Calculated properties

Calculations on CNC(CH3)(O)NC adsorbed on Ni(111) with RPBE//rev-vdW-DF2 (remark: the same calculation in rev-vdW-DF2 missed its lab check) yield a formation energy with CH₄(g), NH₃(g), H₂O(g) and H₂(g) as reference species of 8.47 eV.
Calculations on (CH₃)₃CNH₂(ads) on Ru(0001) with optB88-vdW//rev-vdW-DF2 (remark: the same calculation in rev-vdW-DF2 missed its lab check on binding energies) yield a harmonic ΔG_ads at 200 °C, 10 Pa of -0.19 eV, a harmonic ΔG_ads at 300 °C, 10 Pa of 0.07 eV and a harmonic ΔG_ads at 400 °C, 10 Pa of 0.32 eV.
Calculations on the W_Hf defect in m-HfO₂ (charge -1, spin 3/2, about C1 symmetry) with DFT-HSE06 yield a total hafnium spin population of 0.11 electrons, a total oxygen spin population of 0.63 electrons and a total tungsten spin population of 2.26 electrons.
Calculations on the reaction O-H* + Hf(NMe2)4 → O-Hf(NMe2)3* + HNMe2 (Hf(NMe2)4 = tetrakis(dimethylamido)hafnium) at a full inhibitor layer of (dimethylamino)trimethylsilane (bound by SiMe3(NMe2) + H* → SiC3H9* + C2H7N; 3.0 per nm²), less one molecule per cell, on hydroxylated m-ZrO₂(1̄11), bridging OH coverage 4.5 nm⁻² (1.33 nm² cell) with r2SCAN+rVV10 (remark: not checked against measurements) yield a TS energy relative to separated reactants of -0.41 eV, an energy barrier with respect to the adsorbed state of 0.46 eV, an increase in TS energy caused by the inhibitor, relative to the uninhibited surface, each at its best site of 2.07 eV, a reaction energy to the adsorbed products, relative to the separated reactants of -1.17 eV and a reaction energy from the separated reactants to the separated products of -1.17 eV.
With DFT-r2SCAN, we obtain for an In atom (bonded to 6 O; to 5 O without the defect; 3.14 Å from the defect) at interstitial H (charge -1; as a hydroxyl; nearest metals In at 2.4 Å, In at 2.5 Å, In at 2.5 Å, In at 2.6 Å and In at 3.1 Å) in In-Ga-Zn oxide (amorphous, 10:1:1 metal atomic ratio) (remark: such values missed their lab check, which had only other elements; a learned potential made the glass; it may ionize in a larger cell; metals trap two of the electrons, and in HSE06 such forms are almost never as stable as charge +1; includes a lasting rearrangement of the glass; the sign means little, as η is near 1) a ¹¹⁵In C_Q of -224 MHz and an electric-field-gradient (EFG) asymmetry η of 0.95.
With PBE0-D3(BJ)/SMD//B3LYP-D4, we obtain for the aqueous reaction H3FO6Si4 (SMILES F[Si]12O[SiH]3O[SiH](O[SiH](O3)O1)O2) + H3PO4 → H6FO10PSi4 (SMILES O=P(O)(O)O[Si]1(F)O[SiH]2O[SiH](O)O[SiH](O2)O1) (undissociated molecules at 1 mol/L in pure water, no explicit solvent) (remark: checked against only a few measurements) a free-energy change ΔG from reactants to products at 25 °C of -57.7 kJ/mol.
With r2SCAN ΔSCF, we obtain for an O atom (of a hydroxyl; neighbours In at 2.17 Å (which has 6 O), In at 2.29 Å (7 O), In at 2.31 Å (5 O); H at 0.979 Å; 0.98 Å from the defect) at interstitial H (charge -1; as a hydroxyl; nearest metals In at 2.4 Å, Ga at 2.5 Å, In at 2.5 Å, In at 2.7 Å and Ga at 3.0 Å) in amorphous In-Ga-O with In:Ga = 1:1 (remark: a learned potential made the glass; metals trap two of the electrons, and in HSE06 such forms are almost never as stable as charge +1; includes a lasting rearrangement of the glass; without the cell's charged background, about 0.2 eV higher per unit of positive charge) a XPS chemical shift ΔEb of the O 1s level relative to its mean in the defect-free film of 0.41 eV.
With DFT-r2SCAN, we obtain for Al on Ge's site in rutile GeO2 (space group P42/mnm) a number of unpaired electrons per defect of charge 0 of 1 and a number of unpaired electrons per defect of charge -1 of 0.0.
With DFT-HSE06, we obtain for B_Si-Oᵢ in 4H-CSi (4H polytype, charge 0, spin 1/2, on the hexagonal site of Si, about C1 symmetry, nucleus: B with 1 O at 1.38 Å and 2 C at 1.59 Å, part of the defect, 2.59 Å from the atom with the most spin) (remark: in a test radical the isotropic part was over 25% off the all-electron value) an a_iso(¹¹B) of -2.04 MHz and a ¹¹B anisotropic hyperfine constant b (A∥ = a + 2b) of 2.22 MHz.
Calculations on the aqueous cleavage of the Si-Si bond of SiH2F-SiH3 (a cluster model of silicon) by F⁻ (3 further explicit waters, etchant at 1 mol/L, associative path) with DLPNO-CCSD(T)/CBS//B3LYP-D4 plus ωB97M-V/SMD solvation (remark: this method missed its lab check; rough, as its top isn't a saddle) yield an effective activation Gibbs energy at 25 °C (maximum rise above the lowest preceding minimum, reactants included) of 68.3 kJ/mol and a log10 of the pseudo-first-order Eyring rate constant per bond in s⁻¹ at 25 °C and 1 mol/L etchant of 0.8.
With r2SCAN+rVV10, we obtain for Al-substituted m-phase Hf₀.₅Zr₀.₅O₂ (P21/c) with an Al cation fraction of 18.8% and a compensating O-vacancy fraction of 4.69% (stress-free, one quasi-random Hf13Zr13Al6O61 cell) an average effective coordination number of Al of 4.7, an average bond length of Al of 1.855 Å, an average effective coordination number of Hf of 6.5, an average bond length of Hf of 2.114 Å, an average effective coordination number of Zr of 6.6 and an average bond length of Zr of 2.137 Å.
With B3LYP-D4/C-PCM with no outer waters, we obtain for Zn(NH₃)₃(H₂O)₃²⁺ (aq) (distorted octahedral, singlet) a Zn–NH3 bond length of 2.119 Å and a Zn–O distance to the aqua ligand of 2.257 Å.
Calculations on P42/nmc ZrO₂ containing 6.25 cation% La, 3.12 cation% Ce and compensating vacancies on 1.56% of O sites (stress-free, one quasi-random Zr29La2CeO63 cell) with DFT-HSE06 (remark: not checked against measurements; the tetragonal cell is distorted, and is tetragonal only on average) yield a calculated energy band gap (counting any defect levels) of 4.1 eV.
Calculations on an antiparallel bilayer of PtSe2 on HfS2 midway between AbC AcB and AbC BaC stacking (sites lettered from the bottom, anions in capitals, strained to a common lattice) with DFT (LDA) (remark: not checked against measurements) yield an energy referenced to the AbC AcB stacking order of 23.64 meV per unit cell, a spacing of the atomic planes bounding the van der Waals gap of 3.016 Å and a potential step (top vacuum minus bottom vacuum) of -9.6 mV.
Calculations on the bond-breaking step that turns adsorbed AlCl₄ into adsorbed AlCl₃ plus chlorine adatom on Al/Rh-terminated RhAl(110) with rev-vdW-DF2 (remark: this method puts whole depositions too far uphill) yield a reaction energy with each species adsorbed separately of -0.42 eV.
With harmonic transition-state theory on optB88-vdW//rev-vdW-DF2, we obtain for the reaction O2* → 2 O* on Ru/Si-terminated CsCl-type RuSi(110) precovered with 13.4 O per nm² (0.97 nm² cell) (remark: the same calculation in rev-vdW-DF2 missed its lab check on clean surfaces' barriers; the surface itself rearranges; the layer rearranges into a higher form than its reference, and a lower one may exist; an adsorbed state may be short-lived; it may split as it lands; the layer has a lower arrangement that the search missed; may include a further rebuilding of the surface; the path may rise further; only an estimate, as no saddle converged) a log₁₀ of the forward rate constant kf (s⁻¹) at 200 °C of 12.0, a log₁₀ of the forward rate constant kf (s⁻¹) at 300 °C of 12.1 and a log₁₀ of the forward rate constant kf (s⁻¹) at 400 °C of 12.2.
With rev-vdW-DF2, we obtain for the band of the symmetric Si-H stretch of SiH2 bonded to Si (one mode per cell) at the reacting site after the step Si2H6(g) → Si2H5* + H* (at the two atoms of one dimer (bare Si and bare Si)) on clean Si0.75Ge0.25(001)-2×1 (2.4 nm² cell) (remark: the product may have lower forms) a ν̃_harm of 2108 cm-1.
Calculations on fcc Ir Σ5 (210)[001] symmetric tilt grain boundary with RPBE (remark: not checked against measurements) yield a work of separation of 4.14 J/m2.
Calculations on the gas-phase dissociation IrMe3⁻ → IrMe2⁻ + CH3 with ωB97M-V//ωB97X-D3(BJ) (remark: not checked against measurements; a ground state's spin is unsure) yield a fragmentation energy at 0 K of 2.33 eV.
With harmonic transition-state theory on RPBE//rev-vdW-DF2, we obtain for the elementary step BHOC(CH₃)(CHC(CH₃)(O))(ads) → acac(ads) + BH(ads) on the Rh(211) surface (acac: acetylacetonate) (remark: a bond is so stretched that an adsorbate may be little more than its pieces; further bonds break past the saddle) a log₁₀ of the forward rate constant kf (s⁻¹) at 200 °C of 6.5, a log₁₀ of the forward rate constant kf (s⁻¹) at 300 °C of 7.6 and a log₁₀ of the forward rate constant kf (s⁻¹) at 400 °C of 8.4.
Calculations on an O atom (bonded to 2 In and 1 Ga; 2.95 Å from the defect) at an O vacancy (charge 0; the missing O was bonded to 1 In, 1 Ga and 1 Zn; nearest metals Ga at 1.4 Å, Zn at 2.0 Å, In at 2.0 Å, In at 3.3 Å and Zn at 3.4 Å) in In-Ga-Zn oxide (amorphous, 2:3:1 metal atomic ratio) with DFT-r2SCAN (remark: such values missed their lab check; a learned potential made the glass) yield an electric quadrupole coupling constant C_Q of the O-17 nucleus of 4.07 MHz and an electric-field-gradient (EFG) asymmetry η of 0.83.
Calculations on PRuTa (space group Pnma, orthorhombic) (r2SCAN structure, axes b < a < c) with PBEsol + Boltzmann transport with a constant relaxation time (remark: the same calculation in r2SCAN missed its lab check on Hall coefficients for a constant mean free path; a component's sign depends on the scattering that is assumed; so anisotropic that a polycrystal's value can lie far from the mean) yield an ordinary low-field Hall coefficient RH for B ∥ a at 295 K (negative for electrons) of 0.049 ×10⁻¹⁰ m³/C, an ordinary low-field Hall coefficient RH for B ∥ b at 295 K (negative for electrons) of -9.93 ×10⁻¹⁰ m³/C, a normal Hall coefficient at 295 K in a weak magnetic field parallel to c (negative for n-type conduction) of -13.5 ×10⁻¹⁰ m³/C and a 295 K ordinary Hall coeff. (low field, avg. over directions, − for electrons, + for holes) of -7.80 ×10⁻¹⁰ m³/C.
With DFT-HSE06, we obtain for the oxygen vacancy after H addition in the near-interface region of Al₂O₃ (amorphous) on In₂O₃(001) (bixbyite) (5.2 Å into the amorphous Al2O3 from interface 1) (remark: one site in one model; the passivant doesn't stay bonded at the defect) a net spin magnetic moment in charge state +3 of 0.00 μ_B, a nearest-neighbour distance of the H atom (H–O), q = +3 of 0.962 Å and an intrinsic atomic orbital (IAO) partial charge of H in charge state +3 of 0.40 e.
With B2GP-PLYP-D3(BJ)//ωB97X-D3(BJ), we obtain for the gas-phase ion-pair formation e⁻ + BCl3(thf) → BCl2(thf)⁺ + Cl⁻ + e⁻ (thf: tetrahydrofuran) (remark: not checked against measurements) a reaction threshold energy from thermochemistry at 0 K of 6.22 eV.